AgNCO (space group Cmcm), Cl substituting for O, 25% Cl / rVV10 / mean dopant–nearest-neighbour distance: 2.680 Å / relative variation of the volume per atom: 17.42 %
YMnPdSi<sub>2</sub>, (100) film, about 8 Å thick, with iron in place of the outermost manganese / DFT (PBEsol) (remark: doubtful) / net magnetic moment μ: 0.11 μB per atom
Zr<sub>6</sub>Ga<sub>2</sub>Al, (10-10) film, about 13 Å thick, orientation given in the ordered crystal's axes, with indium in place of the outermost gallium / WC / mean density of states in a window of roughly ±0.2 eV centred on E<sub>F</sub>: 1.318 states/eV per atom
Ru2CoAl2 (space group I4/mmm), (001) surface, 7.0 Å film / DFT (PBEsol) / surface energy σ: 1.45 J m-2